DFT results

[DFT-HSE06] Pd3Al (Pm-3m, no. 221): lowest optical phonon at the zone centre (negative if imaginary) = 119.3 cm⁻¹